Calculated properties

Crystal, Case, Method, Remark, ¹¹⁵In quadrupolar coupling constant C_Q [MHz]
low-density non-crystalline InGaZnO₄ (mass density 5.53 g/cm³), "In atom (bonded to 6 O; 3.81 Å from the defect) at an O vacancy holding one H (charge +1; as H on metal; the missing O was bonded to 4 In; nearest metals In at 2.2 Å, In at 2.3 Å, In at 2.5 Å, In at 2.5 Å and Ga at 3.5 Å)", HSE06 on r²SCAN geometries, "such values missed their lab check, which had only other elements; a learned potential made the glass", 149